Q: What does r2SCAN give for an O atom (bonded to 2 In, 1 Ga and 1 Zn; 3.98 Å from the defect) at interstitial H (charge -1; as a hydroxyl; nearest metals In at 2.6 Å, Ga at 2.6 Å, Ga at 3.1 Å, In at 3.3 Å and Ga at 3.4 Å) in amorphous InGaZnO4 with a low mass density of 5.53 g cm⁻³ (remark: not checked against measurements; a learned potential made the glass; metals trap two of the electrons, and in HSE06 such forms are almost never as stable as charge +1; without the cell's charged background, about 0.2 eV higher per unit of positive charge; with the core hole its sign may differ)?
A: The initial-state O 1s binding-energy shift (relative to its element's mean in the defect-free film) is 0.18 eV and the initial-state O 1s binding-energy shift (relative to the same atom without the defect) is -0.09 eV.